{"formula": "hydroxyl-covered monoclinic HfO2(001) with a bridging OH density of 7.6 × 10¹⁴ cm⁻²", "case": "F atom (bonded to Xe, and to Hf of the surface) of intact adsorbed XeF2, surface coverage 0.95 nm⁻²", "xc": "r2SCAN on r2SCAN+rVV10 geometries", "remark": "at best metastable, as a reacted form is lower; less sure, as electrons probably drifted into a level that the hole pulls down", "Bader charge on F in the core-hole state, including the charge of the hole [e]": -0.02, "gain in QTAIM electron population of the adsorbate due to the core hole (exaggerates the charge transfer)": 0.25}
{"formula": "hydroxylated β-Ga2O3(010), with 5.8 terminal OH and 5.8 bridging OH per nm²", "case": "F atom (in F5W; bonded to W; accepting an H bond from O; one of 4 alike) of the adsorbed product of the step O-H* + WF6 → O-WF5* + HF, coverage 0.73 per nm²", "xc": "r2SCAN on r2SCAN+rVV10 geometries", "remark": "the product may have lower forms", "net Bader charge of the fluorine atom in the ground state [e]": -0.64, "Bader charge on F in the core-hole state, including the charge of the hole [e]": 0.04, "gain in QTAIM electron population of the adsorbate due to the core hole (exaggerates the charge transfer)": 0.20, "range of initial-state F 1s core-level shifts among like atoms (max − min) [eV]": 0.21}
{"formula": "IrSi", "sg": "Pnma, #62", "case": "F_i, alternative low-energy site, F coordinated by 1 Si, 1.07 Å from the nearest ideal Si position", "xc": "r²SCAN", "QTAIM atomic charge q(F) [e]": -0.88, "V_Bader(F) [Å3]": 8.8}
{"formula": "4H-CSi", "case": "nearest-neighbor Mg_Si–F_C pair, 4H polytype, charge -1, on the C site with 4 Si at 1.89 Å and the Si site with 4 C at 1.89 to 1.90 Å, atom: F with 1 Si at 1.64 Å and 1 Mg at 1.90 Å, part of the defect", "xc": "r²SCAN", "net Bader charge on F in the ground state [e]": -0.95}
{"formula": "Si(110) surface with each outermost Si atom capped by one H atom", "case": "F atom (in F2HN, which has no bond to the surface; bonded to N; one of 2 alike) of reacted NF3 (split into F2HN (with H from the slab, with no bond to the surface) and F (on Si)), surface coverage 0.80 nm⁻²", "xc": "r2SCAN on r2SCAN+rVV10 geometries", "remark": "other products may be lower; less sure, as electrons probably drifted into a level that the hole pulls down", "Bader charge on F in the core-hole state, including the charge of the hole [e]": 0.20, "gain in QTAIM electron population of the adsorbate due to the core hole (exaggerates the charge transfer)": 0.07}
{"formula": "bare (0001) β-Si3N4", "case": "F atom (in C2F2; bonded to C; F-C 1.34 Å) of reacted hexafluorobutadiene (split into C2F3 (on N and Si), C2F2 (on N and Si) and F (on Si)), surface coverage 0.67 nm⁻²", "xc": "r2SCAN on r2SCAN+rVV10 geometries", "remark": "the surface is metastable, as it has a lower form; other products may be lower", "net Bader charge of the fluorine atom in the ground state [e]": -0.66, "Bader charge on F in the core-hole state, including the charge of the hole [e]": 0.06, "gain in QTAIM electron population of the adsorbate due to the core hole (exaggerates the charge transfer)": 0.38}
{"formula": "bare AlN(10-10)", "case": "F atom (bonded to Al of the surface; the lower in binding energy of 2 such; one of 2 alike) of reacted hexafluorobutadiene (split into 3 × F (on Al) and C4F3 (on Al and N)), coverage 1.08 per nm²", "xc": "r2SCAN on r2SCAN+rVV10 geometries", "remark": "other products may be lower", "net Bader charge of the fluorine atom in the ground state [e]": -0.86, "Bader charge on F in the core-hole state, including the charge of the hole [e]": -0.01, "gain in QTAIM electron population of the adsorbate due to the core hole (exaggerates the charge transfer)": 0.12, "range of initial-state F 1s core-level shifts among like atoms (max − min) [eV]": 0.06}
{"formula": "Ge(100)(2×1) with 0.5 ML SH and 0.5 ML H paired on each dimer, with SH confined to one side of the row", "case": "F atom (in F5W; bonded to W; F-W 1.88 Å; one of 4 alike) of the adsorbed product of the step S-H* + WF6 → S-WF5* + HF, surface coverage 0.78 nm⁻²", "xc": "r2SCAN on r2SCAN+rVV10 geometries", "remark": "the product may have lower forms; less sure, as electrons probably drifted into a level that the hole pulls down", "Bader charge on F in the core-hole state, including the charge of the hole [e]": 0.01, "gain in QTAIM electron population of the adsorbate due to the core hole (exaggerates the charge transfer)": 0.36}
{"formula": "pristine Cu(111)", "case": "F atom (bonded to Ga, and to Cu of the surface; one of 2 alike) of intact adsorbed GaF3, surface coverage 1.14 nm⁻²", "xc": "r2SCAN on r2SCAN+rVV10 geometries", "net Bader charge of the fluorine atom in the ground state [e]": -0.73, "Bader charge on F in the core-hole state, including the charge of the hole [e]": -0.05, "gain in QTAIM electron population of the adsorbate due to the core hole (exaggerates the charge transfer)": 0.55}
{"formula": "bare anatase TiO2(101)", "case": "F atom (bonded to C, and to Ti of the surface) of intact adsorbed octafluorocyclobutane, coverage 0.86 per nm²", "xc": "r2SCAN on r2SCAN+rVV10 geometries", "net Bader charge of the fluorine atom in the ground state [e]": -0.67, "Bader charge on F in the core-hole state, including the charge of the hole [e]": 0.04, "gain in QTAIM electron population of the adsorbate due to the core hole (exaggerates the charge transfer)": 0.06}
{"formula": "bare (010) surface of NiSi (space group Pnma, b < a and b < c)", "case": "F atom (bonded to S, and to Ni of the surface) of intact adsorbed SF4, surface coverage 0.89 nm⁻²", "xc": "r2SCAN on r2SCAN+rVV10 geometries", "remark": "the thin slab distorts; the surface is metastable, as it has a lower form; at best metastable, as a reacted form is lower", "net Bader charge of the fluorine atom in the ground state [e]": -0.64, "Bader charge on F in the core-hole state, including the charge of the hole [e]": -0.02, "gain in QTAIM electron population of the adsorbate due to the core hole (exaggerates the charge transfer)": 0.49}
{"formula": "fluorite CaF2", "case": "nearest-neighbor V_F–La_Ca pair, charge 0, atom: F with 3 Ca at 2.39 Å and 1 La at 2.42 Å, 2.4 Å from the defect", "xc": "r²SCAN", "net Bader charge on F in the ground state [e]": -0.84, "F Bader charge variation ΔQ with respect to the perfect lattice [e]": 0.01}
{"formula": "cubic Y2O3", "sg": "Ia-3", "case": "F on O's site next to Ge on Y's site, charge +2, on the Y site with 6 O at 2.25 to 2.33 Å, atom: F with 3 Y at 2.26 to 2.32 Å, 4 O at 2.77 to 2.91 Å and 1 Ge at 2.89 Å, part of the defect", "xc": "r²SCAN", "net Bader charge on F in the ground state [e]": -0.85}
{"formula": "uncovered (111) face of In2O3 in its bixbyite form", "case": "F atom (in F5Mo; bonded to Mo; one of 2 alike) of reacted MoF6 (split into F5MoO (with O from the slab, on In) and F (on In)), surface coverage 0.56 nm⁻²", "xc": "r2SCAN on r2SCAN+rVV10 geometries", "remark": "other products may be lower", "net Bader charge of the fluorine atom in the ground state [e]": -0.55, "range of initial-state F 1s core-level shifts among like atoms (max − min) [eV]": 0.05}
{"formula": "cubic O3Sc2", "case": "nearest-neighbor F_O–Al_Sc pair, charge -1, on the Sc site with 6 O at 2.12 Å, atom: F with 1 Al at 1.94 Å, 3 Sc at 2.19 to 2.32 Å and 1 O at 2.49 Å, part of the defect", "xc": "r²SCAN", "net Bader charge on F in the ground state [e]": -0.89}
{"formula": "hydroxylated w-ZnO(10-10), 3.0 OH_t + 3.0 OH_b + 3.0 H2O per nm²", "case": "F atom (in F5W; bonded to W; accepting an H bond from O; one of 4 alike) of the adsorbed product of the step O-H* + WF6 → O-WF5* + HF, surface coverage 0.75 nm⁻²", "xc": "r2SCAN on r2SCAN+rVV10 geometries", "remark": "the product may have lower forms; less sure, as electrons probably drifted into a level that the hole pulls down", "Bader charge on F in the core-hole state, including the charge of the hole [e]": 0.03, "gain in QTAIM electron population of the adsorbate due to the core hole (exaggerates the charge transfer)": 0.19}